- Au1 Cu1 Hf1 Ti1 in P4mm, No. 99: PBEsol (remark: doubtful: it relaxed to a cell whose proportions differ from the given one's by over 8%) density of states within about 0.4 eV of the Fermi level 0.553 states/eV per atom
- normal spinel magnesium gallium oxide: PET-OMat-S (machine-learned potential) mean lattice thermal conductivity at 300 K 17.04 W/(m K), mean lattice thermal conductivity at 300 K with a single isotope of each element 17.23 W/(m K) [lab value: thermal conductivity 16.26 W/(m K) (spinel, single crystal, 298 K)]
- Ga1 In3 P2 Sb2 in C2, No. 5: LDA volume 27 Å³ per atom
- Cu3Au-type ZrPt3: LDA lowest optical phonon at the zone centre (negative if imaginary) 124.2 cm⁻¹
- L12 Ni3Co in Pm-3m, No. 221: HISS volume 11 Å³ per atom
- As1 Y1 Zn1 in P-6m2, No. 187: PBEsol resistivity times mean free path, ρλ (along c) 59.12 10⁻¹⁶ Ω m², Poisson's ratio (Hill average) 0.289, longitudinal speed of sound in a polycrystal 4.578 km/s, transverse speed of sound in a polycrystal 2.495 km/s, elastic Debye temperature 308.8 K
- Cu3Au-type PtNi3: MGGAC density of states within about 0.2 eV of the Fermi level 1.145 states/eV per atom, mean Fermi velocity 2.968 10⁵ m/s, spin polarisation near the Fermi level -72.95 %, largest spin moment on one atom 0.881 μB
- Ge1 Li2 S4 Th1 in P2/m, No. 10: HSE06 density 4.459 g/cm³, mean distance to the nearest neighbour 2.708 Å, lattice constant a 6.472 Å, lattice constant b 4.002 Å, lattice constant c 6.814 Å, β of the conventional cell 109.5 °
- Mg1 Na1 O2 Rb1 in C2/c, No. 15, pressure: 10 GPa: PBEsol (remark: without LO-TO splitting) highest zone-center phonon frequency 664 cm⁻¹
- Pt1 S3 Se3 Sn2 in P3m1, No. 156: rVV10 formation energy -0.4 eV per atom
- Ba2 O3 Sr1 in Immm, No. 71: WC mean electron effective mass 0.47 electron masses
- Ag3 K3 P2 in R-3m, No. 166: HISS computed band gap 2.0 eV
- Sc2Ga3N5 in Imm2: r2SCAN lowest optical phonon at the zone centre (negative if imaginary) 119.2 cm⁻¹, mean lattice thermal conductivity at 300 K 51.63 W/(m K), mean lattice thermal conductivity at 300 K with a single isotope of each element 53.79 W/(m K)
- BaMnZnF6 in P312: HSE06 computed band gap 4.7 eV
- NaGaO2 (sodium metagallate) in I-42d, No. 122: PBEsol formation energy -1.9 eV per atom
- Cu1 Mo1 Nb1 Ti1 in F-43m, No. 216, biaxially strained by -0.5% in the (001) plane: HSEsol lowest optical phonon at the zone centre (negative if imaginary) 178.8 cm⁻¹
- Pt1 Ru1 Sc1 Zr1 in I-4m2, No. 119: PBEsol+DMFT computed band gap 0.0 eV
- Mg1 O8 P2 Sn1 in C2/m, No. 12: DD-RSH-CAM computed smallest direct gap 7.502 eV
- Ca1 Ge1 Pd3 in P4mm, No. 99: HSE06 density of states within about 0.2 eV of the Fermi level 0.216 states/eV per atom
- Al2 Co1 Ru1 in Cmmm, No. 65: HSE06 (remark: doubtful: it includes the strain energy of another functional's geometry) formation energy -0.7 eV per atom
- alpha-diplatinum silicide: HSEsol computed band gap 0.0 eV
- Cs3KRb2Au3Br3 in Cm: r2SCAN volume 44 Å³ per atom
- Al2 As3 In2 Sb1 in R3m, No. 160, uniaxially strained by +3% along [1-100], zero transverse strain: r2SCAN mean distance to the nearest neighbour 2.561 Å, shortest distance from As to its first shell of neighbours 2.460 Å, longest distance from As to its first shell of neighbours 2.658 Å
- Y2Ni2Te in P-6m2: r2SCAN computed band gap 0.0 eV